DFT results

## 2H-tantalum disulphide [P63/mmc], substitutional carbon impurity at the sulfur site, substituted fraction x = 1/16
HISS results
density of states within about 0.4 eV of the Fermi energy: 0.347 states/eV per atom

## La2N2Zn [I4/mmm], substitutional oxygen impurity at the nitrogen site, substituted fraction x = 1/10
HSE12 results
remark: doubtful: the cells may differ in a second way, such as a distortion that only some of them made, so their differences needn't come from the stated change
density of states within about 0.4 eV of the Fermi energy: 0.186 states/eV per atom

## LiSr3TaO6 [R-3c]
hybrid DFT (HSE06) results
calculated largest energy gap near the Fermi level: 5.400 eV
calculated E_LUMO − E_HOMO: 5.400 eV

## SSe9Sn3Ti2 [P1], neutral missing tin atom (site 2 of 3), 30-atom cell, μi = μi(pure element)
DFT (LDA) results
remark: doubtful: it includes the strain energy of another functional's geometry
defect formation energy: 2.96 eV

## AlCrF6 [P-31c], substitutional zinc impurity at the aluminum site, substituted fraction x = 1/6
DFT-PBEsol results
substitutional energy: 5.52 eV

## GeSeTe [Pmm2], two-dimensional structure, 1 monolayer
r2SCAN+D3(BJ) results
cleavage energy Ecl: 0.35 J/m^2

## Rb2Se5 [C2/m]
DFT (LDA) results
CBM effective mass: 0.61 m0

## LaPSZn [R-3m], (11-20)-oriented surface, d_slab = 4.3 Å
hybrid DFT (HSE06) results
VBM depth below vacuum: 5.06 eV